Calculated properties

compound; symmetry; system; theory; remark; volume [Å³/atom]
Pb3STe2; Immm; -; DFT-r2SCAN; -; 32.1
antiperovskite Yb3AlC; Pm-3m; -; DFT-PBEsol; doubtful: two programs disagree under PBEsol; 23.7
Mn3Ge; Pm-3m; magnetic ordering: UUD; DFT (LDA); -; 11.5
SrCu2O3; Pmmn; -; DFT-r2SCAN; -; 13.3